Calculated properties

compound & system & functional & remark & result \\
\hline
InGaZnO$_{4}$ in the amorphous phase & O atom (bonded to 1 Ga and 3 Zn; 3.38 Å from the defect) at interstitial H (charge +1; as a hydroxyl; nearest metals Zn at 2.4 Å, In at 2.7 Å, In at 2.9 Å, Zn at 2.9 Å and In at 2.9 Å) & LAK on r2SCAN geometries & such values missed their lab check; a learned potential made the glass; includes a lasting rearrangement of the glass & ¹⁷O quadrupolar coupling constant C_Q 3.09 MHz \\
a-HfO$_{2}$ with an OH site density of 6.7 sites/nm² & TiCl4 adsorbed, supercell area of 1.19 nm² & rev-vdW-DF2//r2SCAN+rVV10 & not checked against measurements; includes a surface proton's move; one patch of a glass that a learned potential made; the adsorbed molecule has a nearly broken bond & adsorption energy for molecular (undissociated) adsorption, negative if favourable -1.76 eV \\